Simulation summary

compound	symmetry	theory	V-site bond length averaged over the 6 nearest neighbours [Å]
Cd2V3O8	C2/m, monoclinic	DFT (r2SCAN)	1.950